DFT results

Crystal & Space group & Case & Theory & Remark & Theoretical electronic band gap [eV] \\
\hline
Ga$_{2}$Ru$_{3}$Ni$_{3}$Gd$_{4}$ & #166 & - & DFT (r2SCAN) & - & 0.00 \\
Cs2InAsCl6 & Fm-3m & - & hybrid DFT (HSE06) & - & 0.55 \\
CuKS & #62 & - & DFT-PBE & - & 1.84 \\
AgBaAs & #194 & - & hybrid DFT (HSE06) & - & 0.61 \\
CuTe & P-6m2 & - & hybrid DFT (HSE06) & - & 0.00 \\
AlTaB$_{4}$ & #191 & - & DFT (r2SCAN) & - & 0.00 \\
scotlandite (PbSO$_{3}$) & - & - & hybrid DFT (HSE06) & - & 4.44 \\
BaZn2P2 & I4/mmm & - & r2SCAN+rVV10 & - & 0.07 \\
CdSr$_{2}$N$_{2}$ & #139 & treated as non-magnetic & DFT (r2SCAN) & - & 0.65 \\
ZnBe$_{2}$P$_{2}$ & #164 & - & hybrid DFT (HSE06) & - & 0.00 \\
BiYI$_{6}$ & #149 & - & hybrid DFT (HSE06) & - & 3.16 \\
Na6BiH2Br & P4/mmm & - & DD-RSH-CAM with spin-orbit coupling & - & 1.24 \\
SrNiTeO6 & P63 & - & r2SCAN+U & - & 2.01 \\
BeMgP$_{2}$ & #5 & - & LAK & - & 0.00 \\
HfSiPS2 & P-3m1 & - & hybrid DFT (HSE06) & - & 0.73 \\
HfZnF$_{6}$ & #148 & - & hybrid DFT (HSE06) & - & 8.68 \\
CsMgBr3 & P63/mmc & - & HSEsol & - & 5.33 \\
PbTl$_{2}$GeSe$_{4}$ & #121 & - & hybrid DFT (HSE06) & - & 1.40 \\
Cd$_{3}$Ru$_{4}$Mg$_{12}$Sm$_{5}$ & #65 & - & DFT (r2SCAN) & 4f levels left out & 0.00 \\
Mg(HCO2)2 & I-42d & - & DFT-PBE & - & 5.47 \\
Bi$_{3}$Sn$_{4}$Pd$_{2}$ & #166 & - & DFT (r2SCAN) & - & 0.00 \\
Au$_{3}$BiI$_{6}$ & #149 & - & G0W0 with spin-orbit coupling & - & 2.12 \\
BiBO$_{3}$ & #160 & - & r2SCAN+rVV10 & - & 3.38 \\
Ag2CuTaSe4 & P-42m & - & r2SCAN+rVV10 & - & 1.75 \\